Calculated properties

[r²SCAN+rVV10] K₃BAs₂ in C2/c, calculated at 300 K: a-axis κph within one 100 nm crystallite = 0.70 W m-1 K-1, intragrain lattice thermal conductivity along b for a grain size of 100 nm = 0.54 W m-1 K-1, grain-interior phonon thermal conductivity parallel to c at 100 nm grain size = 0.76 W m-1 K-1
[DFT-r2SCAN] GdRuO₄ in C2/c, calculated at 600 K: a-axis κph within one 100 nm crystallite = 3.3 W m-1 K-1, intragrain lattice thermal conductivity along b for a grain size of 100 nm = 2.5 W m-1 K-1, grain-interior phonon thermal conductivity parallel to c at 100 nm grain size = 3.5 W m-1 K-1
[DFT-r2SCAN] Ti2Ni2GeSb in I-42d, at 300 K (remark: metallic, and in good metals electrons carry most of the heat; the lattice part leaves out scattering by electrons, so may be too high): a-axis κph within one 100 nm crystallite = 6.0 W m-1 K-1, intragrain lattice thermal conductivity along b for a grain size of 100 nm = 6.0 W m-1 K-1, grain-interior phonon thermal conductivity parallel to c at 100 nm grain size = 5.6 W m-1 K-1
[DFT-r2SCAN] ZnBeSe₂ in Pna2₁, calculated at 600 K: a-axis κph within one 100 nm crystallite = 3.6 W m-1 K-1, intragrain lattice thermal conductivity along b for a grain size of 100 nm = 3.7 W m-1 K-1, grain-interior phonon thermal conductivity parallel to c at 100 nm grain size = 4.0 W m-1 K-1
[DFT-r2SCAN] PtSnO₄ in I4₁md, calculated at 300 K: a-axis κph within one 100 nm crystallite = 10 W m-1 K-1, intragrain lattice thermal conductivity along b for a grain size of 100 nm = 10 W m-1 K-1, grain-interior phonon thermal conductivity parallel to c at 100 nm grain size = 15 W m-1 K-1
[DFT-r2SCAN] SrMn2As2 in I4/mmm, at 300 K: a-axis κph within one 100 nm crystallite = 3.2 W m-1 K-1, intragrain lattice thermal conductivity along b for a grain size of 100 nm = 3.2 W m-1 K-1, grain-interior phonon thermal conductivity parallel to c at 100 nm grain size = 1.3 W m-1 K-1
[r²SCAN+U] Cu2NiO3 in Pmmn, at 600 K: a-axis κph within one 100 nm crystallite = 8.0 W m-1 K-1, intragrain lattice thermal conductivity along b for a grain size of 100 nm = 4.7 W m-1 K-1, grain-interior phonon thermal conductivity parallel to c at 100 nm grain size = 3.5 W m-1 K-1
[r²SCAN+U] infinite-layer SrFeO₂, calculated at 300 K: a-axis κph within one 100 nm crystallite = 6.5 W m-1 K-1, intragrain lattice thermal conductivity along b for a grain size of 100 nm = 6.5 W m-1 K-1, grain-interior phonon thermal conductivity parallel to c at 100 nm grain size = 4.1 W m-1 K-1
[r²SCAN+rVV10] Ba3LaScS6 in R-3c, at 300 K: a-axis κph within one 100 nm crystallite = 1.2 W m-1 K-1, intragrain lattice thermal conductivity along b for a grain size of 100 nm = 1.2 W m-1 K-1, grain-interior phonon thermal conductivity parallel to c at 100 nm grain size = 1.8 W m-1 K-1
[r²SCAN+rVV10] VSe₅ in Cmcm, calculated at 600 K (remark: metallic, and in good metals electrons carry most of the heat; the lattice part leaves out scattering by electrons, so may be too high): a-axis κph within one 100 nm crystallite = 3.6 W m-1 K-1, intragrain lattice thermal conductivity along b for a grain size of 100 nm = 0.36 W m-1 K-1, grain-interior phonon thermal conductivity parallel to c at 100 nm grain size = 1.7 W m-1 K-1
[DFT-r2SCAN] La₃BeScS₇ in P6₃, calculated at 600 K: a-axis κph within one 100 nm crystallite = 0.82 W m-1 K-1, intragrain lattice thermal conductivity along b for a grain size of 100 nm = 0.82 W m-1 K-1, grain-interior phonon thermal conductivity parallel to c at 100 nm grain size = 1.5 W m-1 K-1
[r²SCAN+rVV10] SrCaZnSbAs in Cmc2₁, calculated at 300 K: a-axis κph within one 100 nm crystallite = 2.5 W m-1 K-1, intragrain lattice thermal conductivity along b for a grain size of 100 nm = 1.4 W m-1 K-1, grain-interior phonon thermal conductivity parallel to c at 100 nm grain size = 1.6 W m-1 K-1
[DFT-r2SCAN] cotunnite-type SrH₂, calculated at 300 K: a-axis κph within one 100 nm crystallite = 5.8 W m-1 K-1, intragrain lattice thermal conductivity along b for a grain size of 100 nm = 7.2 W m-1 K-1, grain-interior phonon thermal conductivity parallel to c at 100 nm grain size = 5.8 W m-1 K-1
[r²SCAN+rVV10] La₂ZrSe₅ in Pnma, calculated at 600 K: a-axis κph within one 100 nm crystallite = 0.63 W m-1 K-1, intragrain lattice thermal conductivity along b for a grain size of 100 nm = 1.1 W m-1 K-1, grain-interior phonon thermal conductivity parallel to c at 100 nm grain size = 0.88 W m-1 K-1
[DFT-r2SCAN] BeP₂ in P2₁/c, calculated at 600 K: a-axis κph within one 100 nm crystallite = 9.2 W m-1 K-1, intragrain lattice thermal conductivity along b for a grain size of 100 nm = 12 W m-1 K-1, grain-interior phonon thermal conductivity parallel to c at 100 nm grain size = 18 W m-1 K-1
[r²SCAN+rVV10] fibrous red phosphorus (P), calculated at 300 K: a-axis κph within one 100 nm crystallite = 2.8 W m-1 K-1, intragrain lattice thermal conductivity along b for a grain size of 100 nm = 7.9 W m-1 K-1, grain-interior phonon thermal conductivity parallel to c at 100 nm grain size = 2.4 W m-1 K-1
[r²SCAN+rVV10] Ba₂Bi₂O₂Te₃ in C2/m, calculated at 600 K: a-axis κph within one 100 nm crystallite = 0.42 W m-1 K-1, intragrain lattice thermal conductivity along b for a grain size of 100 nm = 1.1 W m-1 K-1, grain-interior phonon thermal conductivity parallel to c at 100 nm grain size = 0.50 W m-1 K-1
[r²SCAN+U] TiTa2O6 in P42/mnm, at 300 K: a-axis κph within one 100 nm crystallite = 5.8 W m-1 K-1, intragrain lattice thermal conductivity along b for a grain size of 100 nm = 5.8 W m-1 K-1, grain-interior phonon thermal conductivity parallel to c at 100 nm grain size = 4.2 W m-1 K-1
[DFT-r2SCAN] ScInO3 in R-3, at 300 K: a-axis κph within one 100 nm crystallite = 6.2 W m-1 K-1, intragrain lattice thermal conductivity along b for a grain size of 100 nm = 6.2 W m-1 K-1, grain-interior phonon thermal conductivity parallel to c at 100 nm grain size = 5.5 W m-1 K-1
[r²SCAN+rVV10] SrAg₂SnSe₂S₂ in C2, calculated at 300 K: a-axis κph within one 100 nm crystallite = 0.46 W m-1 K-1, intragrain lattice thermal conductivity along b for a grain size of 100 nm = 0.43 W m-1 K-1, grain-interior phonon thermal conductivity parallel to c at 100 nm grain size = 0.62 W m-1 K-1
[DFT-r2SCAN] ordered Mg₀.₅Zn₀.₅S in Pna2₁, calculated at 600 K: a-axis κph within one 100 nm crystallite = 3.1 W m-1 K-1, intragrain lattice thermal conductivity along b for a grain size of 100 nm = 3.2 W m-1 K-1, grain-interior phonon thermal conductivity parallel to c at 100 nm grain size = 3.6 W m-1 K-1
[DFT-r2SCAN] BaNd2PdO5 in P4/mbm, at 600 K: a-axis κph within one 100 nm crystallite = 1.6 W m-1 K-1, intragrain lattice thermal conductivity along b for a grain size of 100 nm = 1.6 W m-1 K-1, grain-interior phonon thermal conductivity parallel to c at 100 nm grain size = 1.7 W m-1 K-1
[r²SCAN+rVV10] Ba2OTe in P4/nmm, at 300 K: a-axis κph within one 100 nm crystallite = 3.0 W m-1 K-1, intragrain lattice thermal conductivity along b for a grain size of 100 nm = 3.0 W m-1 K-1, grain-interior phonon thermal conductivity parallel to c at 100 nm grain size = 1.2 W m-1 K-1
[r²SCAN+U] LiMnVF₆ in P4₂nm, calculated at 300 K: a-axis κph within one 100 nm crystallite = 2.2 W m-1 K-1, intragrain lattice thermal conductivity along b for a grain size of 100 nm = 2.2 W m-1 K-1, grain-interior phonon thermal conductivity parallel to c at 100 nm grain size = 2.0 W m-1 K-1